Calculated properties

PPtY (P-6m2, hexagonal) was studied in PET-OMat-S (machine-learned potential), where its volume equals 19.2 Å³ per atom. Within rVV10, S3Sn2Te (Pmn21, orthorhombic) is found to have a volume of 26.6 Å³ per atom.